Simulation summary

NaAs₄O₆Cl (P6/mmm) by optB86b-vdW => magnetic moment 0.00 μB/atom
CaLaPd₆ (P4/mmm) by r²SCAN => magnetic moment 0.00 μB/atom
Ho₂MgSe₄ (Fd3̄m) by r2SCAN+rVV10 (remark: 4f moments left out) => magnetic moment 0.00 μB/atom
Gd₂Cu₂In (P4/mbm) by r²SCAN => magnetic moment 3.05 μB/atom